{"compound": "SrTiNb2O8", "space_group": "C2/m", "method": "HSE12s", "compression modulus [GPa]": 58}
{"compound": "KTlSn2Br6", "space_group": "R3", "method": "PET-OMat-S (machine-learned potential)", "compression modulus [GPa]": 5}
{"compound": "Cu2MgSiS2Te2", "space_group": "Fmm2", "method": "MACE-MPA-0 (machine-learned potential)", "compression modulus [GPa]": 50}
{"compound": "NbP2", "space_group": "C2/m", "method": "PET-OMAD-S (machine-learned potential)", "compression modulus [GPa]": 146}
{"compound": "ZnZr2Sn", "space_group": "I4/mmm", "method": "PBEsol", "compression modulus [GPa]": 111}
{"compound": "Co2Ni4In2BC", "space_group": "I4/mmm", "method": "SevenNet-l3i5 (machine-learned potential)", "compression modulus [GPa]": 148}
{"compound": "ordered ZrIn0.5Al0.5", "space_group": "I-4m2", "method": "MACE-MPA-0 (machine-learned potential)", "compression modulus [GPa]": 107}
{"compound": "NbVO5", "space_group": "Pmn21", "method": "HSE06+D3(BJ)", "compression modulus [GPa]": 124}